Computed values

DFT (PBEsol) gives Br₂HK in R3̄m, No. 166 (-1.2% [11̄00] uniaxial strain) a V/N of 36 Å3/atom.
r2SCAN meta-GGA gives GeS₂ (germanium disulphide) in I4̄2d, No. 122 a mass density of 3.140 g/cc, a mean distance to the closest neighbouring atom of 2.227 Å, a unit-cell edge length a of 5.660 Å, a lattice parameter c of 9.030 Å and a Ge-site bond length averaged over the 4 nearest neighbours of 2.227 Å. In experiments on it, a = 5.48, c = 9.14 Å (II). In experiments on GeS2 (orthorhombic, Fdd2), the density is 3.01 g/cm³.
DFT (PBEsol) gives FePt5 in Cmmm a polycrystalline longitudinal sound velocity of 4.492 km/s, a polycrystalline shear wave velocity of 2.207 km/s and a Debye temperature derived from elastic moduli of 302.1 K.
MS1 predicts that InPt₂Sc₃ in P4/mmm, No. 123 has a V/N of 19 Å3/atom.
HISS predicts that Nb2O2IBr3 in P1 (+2% uniaxial strain along [010]) has a calculated electronic band gap of 2.1 eV.
GAM predicts that BGaInP₃ in P6₃mc, No. 186 has a V/N of 19 Å3/atom.
PBE0+SOC gives BiF₆Ga in R3̄, No. 148 (+0.5% (112̄0) biaxial strain) a calculated min. direct gap of 6.728 eV.
TPSS gives Al4AsSb3 in P-4m2 (-2% uniaxial strain along [100]) a calculated electronic band gap of 0.9 eV.